## monoclinic ZrO2 [P21/c], Cl on O's site next to Nb on Zr's site, charge -1, spin 1/2, on the O site with 3 Zr at a mean 2.09 Å, about C1 symmetry
HSE06 hybrid DFT results
integrated spin density summed over all Cl sites: 0.03 electrons
integrated spin density summed over all Nb sites: 0.85 electrons
integrated spin density summed over all O sites: 0.17 electrons
integrated spin density summed over all Zr sites: -0.05 electrons